First-principles data

Q: What does r²SCAN give for Ca2RuZnN (P4/mmm)?
A: The unscreened Drude ħω_p is 4.41 eV, the smallest principal Drude plasma energy ħω_p is 3.16 eV, the energy of the lowest-lying plasmon is 8.88 eV, the quasi-static Q_LSPR (−ε_1/ε_2) at 633 nm is 0.54, the solar energy absorption of an opaque layer is 37 % and the T_lum (film thickness 10 nm) is 33 %.

Task: estimate the r²SCAN result for Y2FeGaC (P4/mmm).
Answer: unscreened Drude ħω_p 3.04 eV, energy of the lowest-lying plasmon 14.58 eV, solar energy absorption of an opaque layer 48 %, T_lum (film thickness 10 nm) 25 % and absorptive part ε_2 of the interband dielectric function averaged from 800 to 2500 nm 25

Task: estimate the r²SCAN result for Sc2Hf3Zn2 (R3m).
Answer: unscreened Drude ħω_p 2.13 eV, smallest principal Drude plasma energy ħω_p 2.07 eV, energy of the lowest-lying plasmon 14.83 eV, solar energy absorption of an opaque layer 43 %, T_lum (film thickness 10 nm) 18 % and hyperbolic window width 0.00 eV

Q: What does r²SCAN give for V4CrFe (P4/mmm)?
A: The unscreened Drude ħω_p is 5.15 eV, the smallest principal Drude plasma energy ħω_p is 3.90 eV, the energy of the lowest-lying plasmon is 10.72 eV, the solar energy absorption of an opaque layer is 37 %, the T_lum (film thickness 10 nm) is 16 % and the hyperbolic window width is 0.00 eV.